DFT results

r2SCAN predicts that tetragonal In<sub>4</sub>CuAg (space group I422) (+2% uniaxial deformation along [001]) has an electronic DOS in a window of about ±0.2 eV centered on the Fermi energy of 0.381 states/eV per atom and an axial stress under uniaxial loading (tensile positive) of 0.502 GPa.

PBE predicts that cubic PdNi<sub>3</sub> (space group Fm-3m) has an electronic DOS in a window of about ±0.2 eV centered on the Fermi energy of 1.623 states/eV per atom, an average electron speed at the Fermi level of 2.198 10⁵ m/s, a degree of spin polarisation around E<sub>F</sub> of -74.75 % and a largest single-site spin moment (m<sub>max</sub>) of 0.737 μB.

PBE+D3(BJ) gives trigonal Sn<sub>2</sub>VS<sub>3</sub>Se<sub>3</sub> (space group P3m1) (-1% biaxial strain parallel to (0001)) an electronic DOS in a window of about ±0.2 eV centered on the Fermi energy of 0.212 states/eV per atom, a degree of spin polarisation around E<sub>F</sub> of 73.15 %, a largest single-site spin moment (m<sub>max</sub>) of 1.204 μB, an energy difference ΔE with respect to the unstrained lattice of 1.816 meV atom⁻¹ and a mean in-plane stress σ<sub>∥</sub> (positive = tensile) of -1.411 GPa.

LAK predicts that Si-II has an electronic DOS in a window of about ±0.2 eV centered on the Fermi energy of 0.321 states/eV per atom and an average electron speed at the Fermi level of 13.17 10⁵ m/s.

PBEsol gives rhombohedral Al<sub>2</sub>TiBiO<sub>6</sub> (space group R3) an electronic DOS in a window of about ±0.2 eV centered on the Fermi energy of 0.526 states/eV per atom, a degree of spin polarisation around E<sub>F</sub> of 99.70 % and a largest single-site spin moment (m<sub>max</sub>) of 0.724 μB.

MS2 gives TiHfCN (space group P4/mmm) (-2% biaxial strain in the (001) plane) an electronic DOS in a window of about ±0.2 eV centered on the Fermi energy of 0.256 states/eV per atom, an average electron speed at the Fermi level of 7.553 10⁵ m/s, an energy difference ΔE with respect to the unstrained lattice of 21.30 meV atom⁻¹ and a mean in-plane stress σ<sub>∥</sub> (positive = tensile) of -16.03 GPa.

PBEsol predicts that tetragonal PbSnSr<sub>2</sub>O<sub>6</sub> (space group P4mm) (remark: doubtful) has an electronic DOS in a window of about ±0.2 eV centered on the Fermi energy of 0.020 states/eV per atom.

r²SCAN+rVV10 predicts that IrOTe (space group P3m1) has an electronic DOS in a window of about ±0.2 eV centered on the Fermi energy of 0.957 states/eV per atom and an average electron speed at the Fermi level of 2.508 10⁵ m/s.

PBE+D3(BJ) gives Nb2Se3Te (space group P3m1) (+2% biaxial strain in the (0001) plane, other dimensions held) an electronic DOS in a window of about ±0.2 eV centered on the Fermi energy of 0.950 states/eV per atom, an energy difference ΔE with respect to the unstrained lattice of 8.965 meV atom⁻¹ and a mean in-plane stress σ<sub>∥</sub> (positive = tensile) of 3.324 GPa.

PBEsol gives In (space group Fm-3m) an electronic DOS in a window of about ±0.2 eV centered on the Fermi energy of 0.451 states/eV per atom, an average electron speed at the Fermi level of 14.57 10⁵ m/s, a second-order elastic constant C<sub>11</sub> of 44.84 GPa, a second-order elastic constant C<sub>12</sub> of 46.23 GPa and a second-order elastic constant C<sub>44</sub> of 10.64 GPa.

TPSS gives trigonal AlGa<sub>3</sub>N<sub>3</sub>Sb (space group P3m1) an electronic DOS in a window of about ±0.2 eV centered on the Fermi energy of 0.153 states/eV per atom.

PBE predicts that monoclinic Ni<sub>4</sub>WTi (space group C2/m) ((010) plane strained biaxially by +2%, remaining dimensions unchanged) has an electronic DOS in a window of about ±0.2 eV centered on the Fermi energy of 0.698 states/eV per atom, an energy difference ΔE with respect to the unstrained lattice of 13.54 meV atom⁻¹ and a mean in-plane stress σ<sub>∥</sub> (positive = tensile) of 8.636 GPa.

LDA gives RhPt (space group R-3m) (+0.8% biaxial strain in the (0001) plane) an electronic DOS in a window of about ±0.2 eV centered on the Fermi energy of 1.661 states/eV per atom and an average electron speed at the Fermi level of 4.317 10⁵ m/s.

revPBE+D3(BJ) predicts that orthorhombic SnGeO<sub>2</sub>S<sub>2</sub> (space group Cmmm) (remark: doubtful) has an electronic DOS in a window of about ±0.2 eV centered on the Fermi energy of 0.155 states/eV per atom.

PBE predicts that TaW2MoP4 (space group Pmm2) (+3% uniaxial strain along [100], other dimensions held) has an electronic DOS in a window of about ±0.2 eV centered on the Fermi energy of 0.417 states/eV per atom, an energy difference ΔE with respect to the unstrained lattice of 13.33 meV atom⁻¹ and an axial stress under uniaxial loading (tensile positive) of 9.443 GPa.

LDA gives hexagonal SnCdCa (space group P-62m) an electronic DOS in a window of about ±0.2 eV centered on the Fermi energy of 0.132 states/eV per atom.

PBEsol predicts that a two-dimensional (2D) nanosheet of NbTeSe has an electronic DOS in a window of about ±0.2 eV centered on the Fermi energy of 1.022 states/eV per atom.

LDA predicts that TaTiW5Mo (space group R3m) has an electronic DOS in a window of about ±0.2 eV centered on the Fermi energy of 0.531 states/eV per atom.

LDA gives tetragonal Al<sub>4</sub>CuRh (space group P4/mmm) (pressure: 3 GPa) an electronic DOS in a window of about ±0.2 eV centered on the Fermi energy of 0.459 states/eV per atom.

r2SCAN predicts that rhombohedral PbCdPSb (space group R3m) has an electronic DOS in a window of about ±0.2 eV centered on the Fermi energy of 0.355 states/eV per atom and an average electron speed at the Fermi level of 4.519 10⁵ m/s.

PBEsol gives cubic NiYbSb (space group F-43m) (remark: doubtful) an electronic DOS in a window of about ±0.2 eV centered on the Fermi energy of 0.999 states/eV per atom and an average electron speed at the Fermi level of 3.122 10⁵ m/s.

AM05 predicts that rock-salt YSb (lattice parameters set to YBi values) has an electronic DOS in a window of about ±0.2 eV centered on the Fermi energy of 0.148 states/eV per atom.

WC predicts that Cu3Au-type Pt<sub>3</sub>Ni (remark: not the ground state) has an electronic DOS in a window of about ±0.2 eV centered on the Fermi energy of 1.668 states/eV per atom, a degree of spin polarisation around E<sub>F</sub> of -43.38 % and a largest single-site spin moment (m<sub>max</sub>) of 0.728 μB.

PBEsol gives cubic PdIr<sub>3</sub> (space group Pm-3m) an electronic DOS in a window of about ±0.2 eV centered on the Fermi energy of 1.577 states/eV per atom, an average electron speed at the Fermi level of 3.708 10⁵ m/s, a VRH shear modulus G of 160.5 GPa, an E<sub>VRH</sub> of 415.6 GPa, a second-order elastic constant C<sub>11</sub> of 502.7 GPa and a second-order elastic constant C<sub>12</sub> of 254.5 GPa.

PBE gives cubic TaGe (space group F-43m) an electronic DOS in a window of about ±0.2 eV centered on the Fermi energy of 0.796 states/eV per atom and an average electron speed at the Fermi level of 3.912 10⁵ m/s.

PBEsol gives tetragonal NbRuSr<sub>2</sub>O<sub>6</sub> (space group P4/mmm) an electronic DOS in a window of about ±0.2 eV centered on the Fermi energy of 0.308 states/eV per atom, a degree of spin polarisation around E<sub>F</sub> of -19.42 % and a largest single-site spin moment (m<sub>max</sub>) of 0.717 μB.

rSCAN predicts that orthorhombic MoTa (space group Cmmm) has an electronic DOS in a window of about ±0.2 eV centered on the Fermi energy of 0.684 states/eV per atom and an average electron speed at the Fermi level of 6.837 10⁵ m/s.

PBEsol gives tetragonal Zr<sub>2</sub>CN (space group P4/mmm) (-3% uniaxial deformation along [001]) an electronic DOS in a window of about ±0.2 eV centered on the Fermi energy of 0.245 states/eV per atom, an average electron speed at the Fermi level of 8.096 10⁵ m/s, an energy difference ΔE with respect to the unstrained lattice of 19.51 meV atom⁻¹ and an axial stress under uniaxial loading (tensile positive) of -17.70 GPa.

LDA predicts that rhombohedral ordered Zr<sub>0.75</sub>Ti<sub>0.25</sub>N (space group R-3m) has an electronic DOS in a window of about ±0.2 eV centered on the Fermi energy of 0.351 states/eV per atom.

PBEsol gives tetragonal NiCo<sub>2</sub>Si<sub>6</sub> (space group I4/mmm) (+1% biaxial strain parallel to (001)) an electronic DOS in a window of about ±0.2 eV centered on the Fermi energy of 0.245 states/eV per atom, an energy difference ΔE with respect to the unstrained lattice of 1.805 meV atom⁻¹ and a mean in-plane stress σ<sub>∥</sub> (positive = tensile) of 2.281 GPa.

LDA predicts that tetragonal NiCoRuSi<sub>6</sub> (space group I4mm) has an electronic DOS in a window of about ±0.2 eV centered on the Fermi energy of 0.376 states/eV per atom.

r2SCAN gives PtAl7 (space group Pmmm) an electronic DOS in a window of about ±0.2 eV centered on the Fermi energy of 0.310 states/eV per atom.